Calculations on a pair made of a Si-on-Y substitution and an Al-on-Y substitution in bixbyite yttrium oxide (charge 0, spin 1/2, on the Y site with 6 O at a mean 2.28 Å and the Y site with 6 O at a mean 2.28 Å, about C1 symmetry, nucleus: Y with 6 O at 2.20 to 2.72 Å, with the most spin) with r2SCAN on HSE06 geometries (remark: hardly checked against measurements for such a metal; this charge is never the stable one; the orbital term is left out, and may be large; the isotropic part lacks core polarization) yield an isotropic ⁸⁹Y hyperfine coupling a of -87.7 MHz and an axial ⁸⁹Y hyperfine coupling b (A∥ = a + 2b) of -4.83 MHz.